Simulation summary

At the TM level, substitutional gold on the mercury site (Au_{Hg}) (site 1 of 2) in triclinic CdHgSe2 (space group P1, No. 1) (1 in 8) (remark: doubtful: it includes the strain energy of another functional's geometry) shows a substitution energy of 1.4 eV.
At the GGA-PBEsol level, Pt substituting for Al in B2 PdAl (space group Pm-3m) (6.25% Pt) shows a density of states within about 0.4 eV of the Fermi level of 0.298 states/eV per atom.
At the r²SCAN level, monoclinic Y2VIr2Rh (space group C2/m, No. 12) shows a formation energy of -0.9 eV/atom.
At the GGA-PBEsol level, substitutional lead on the tin site (Pb_{Sn}) (site 1 of 2) in monoclinic Sn2GeSi11 (space group Cm, No. 8) (1 in 6) shows a substitution energy of 0.8 eV.
At the r²SCAN level, a neutral Mg-on-Ca antisite in Ca4MgAg3 (space group P4/mmm) (32-atom cell, from the pure elements) shows a formation energy of 0.3 eV.
At the MACE-MPA-0 (machine-learned potential) level, cubic InNiBi (space group F-43m, No. 216) shows a volume of 22 Å³/atom.
At the rVV10 level, a 2D sheet of monoclinic Zr2Sn3S5Se5 (space group Cm, No. 8) (1 layer) shows an electron affinity of 6.1 eV.
At the HSE level, substitutional copper on the mercury site (Cu_{Hg}) (site 3 of 5) in triclinic CdHg5Te6 (space group P1, No. 1) (1 in 10) shows a calculated gap between filled and empty levels of 0.000 eV.
According to HSE, a neutral hafnium vacancy defect (Vac_{Hf}) (site 1 of 2) in monoclinic MgHf4S8 (space group C2/m, No. 12) (26-atom cell) has a density of states within about 0.4 eV of the Fermi level of 0.000 states/eV per atom.
At the r²SCAN level, tetragonal CaMgGa2 (space group P4/mmm, No. 123) shows a lattice constant a of 3.457 Å and a lattice constant c of 7.029 Å.
According to HSE, substitutional lead on the silicon site (Pb_{Si}) (site 1 of 9) in monoclinic SnGe6Si9 (space group Pm, No. 6) (1 in 18) has a calculated widest gap near the Fermi level of 0.473 eV and a calculated gap between filled and empty levels of 0.473 eV.
At the GGA-PBEsol level, In substituting for Ni (site 2 of 2) in La4Ni3O8 (space group I4/mmm) (1 in 6) shows a density of states within about 0.4 eV of the Fermi level of 0.209 states/eV per atom, a spin polarisation near the Fermi level of -23.04 %, a net spin moment of the cell of 1.113 μB and a largest spin moment on one atom of 0.713 μB.